Crystal & Space group & System & Theory & Result & lab value \\
\hline
ordered Ba$_{0.5}$Sr$_{0.5}$Si$_{2}$ & #10 & - & PBE & average DOS within approximately ±0.2 eV of the Fermi level 0.270 states/eV per atom & - \\
Ni$_{3}$Fe & #166 & ε_[11$\bar{2}$0] = +2%, uniaxial & PBEsol & average DOS within approximately ±0.2 eV of the Fermi level 1.227 states/eV per atom; average electron speed at the Fermi level 2.643 10⁵ m/s; DOS spin polarization near E$_{F}$ -65.76 %; largest atomic spin magnetic moment 2.404 μB; strain energy per atom 3.003 meV atom⁻¹; uniaxial normal stress (compression negative) 4.359 GPa & unstrained Fe0.25Ni0.75 (Pm-3m): ordered moment = 3.1 μB (single crystal, for Fe, 300 K, atomically ordered, neutron scattering) \\
CoZnOS & #156 & - & PBEsol & average DOS within approximately ±0.2 eV of the Fermi level 0.651 states/eV per atom; average electron speed at the Fermi level 1.432 10⁵ m/s; DOS spin polarization near E$_{F}$ -84.56 %; largest atomic spin magnetic moment 2.415 μB & - \\
Pb$_{2}$Si & #44 & ε_[100] = -0.75%, uniaxial & LAK & average DOS within approximately ±0.2 eV of the Fermi level 0.193 states/eV per atom; strain energy per atom 0.247 meV atom⁻¹; uniaxial normal stress (compression negative) -0.235 GPa & - \\